Computed values

With HSE06 on r2SCAN geometries, we obtain for an O atom (bonded to 2 In and 2 Zn; 3.82 Å from the defect) at interstitial H (charge +1; as a hydroxyl; nearest metals Zn at 2.3 Å, Ga at 2.4 Å, Zn at 2.4 Å, In at 2.6 Å and Zn at 2.7 Å) in a-InGaZnO4 model prepared by cooling at 3 K/ps (remark: such values missed their lab check; a learned potential made the glass) a quadrupole coupling C_Q of ¹⁷O of 2.40 MHz.